Crystal; Space group; Theory; Result
orthorhombic Mg2FeIrGe2; Ibam; r2SCAN meta-GGA; "mean Bader basin volume (Mg) 6.3 Å³; mean Bader basin volume (Fe) 13.4 Å³; mean Bader basin volume (Ir) 22.2 Å³; mean Bader basin volume (Ge) 25.9 Å³"
AlAsS4; I-4; r2SCAN+rVV10; "mean Bader basin volume (Al) 5.3 Å³; mean Bader basin volume (As) 14.1 Å³; mean Bader basin volume (S) 30.2 Å³"
tetragonal ZrMn4Pt15; P4/mmm; r2SCAN meta-GGA; "mean Bader basin volume (Zr) 11.2 Å³; mean Bader basin volume (Mn) 9.7 Å³; mean Bader basin volume (Pt) 17.0 Å³"
monoclinic CsAgTe3; C2/c; r2SCAN+rVV10; "mean Bader basin volume (Cs) 38.7 Å³; mean Bader basin volume (Ag) 25.6 Å³; mean Bader basin volume (Te) 40.9 Å³"